Computed values

Q: What does HSE06 hybrid DFT give for IrPdCuAl in F-43m (+1% uniaxial strain along [110])?
A: The lowest optical-branch frequency at the BZ center (negative for an imaginary mode) is 155.3 cm⁻¹.